triclinic VNbMnO6 (P1), keeping the CuNbVO6 lattice by r²SCAN -> maximum local spin moment 4.147 μ_B
orthorhombic CoNi2Cs2S4 (Fmmm) by LDA+U -> maximum local spin moment 1.123 μ_B
Mg4MnSe2Te3 (Imm2) by PBEsol+SOC (remark: not the ground state) -> maximum local spin moment 4.284 μ_B, largest orbital moment magnitude on any atom 0.026 μ_B
hexagonal WVSe2Te2 (P-6m2) by TASK -> maximum local spin moment 1.399 μ_B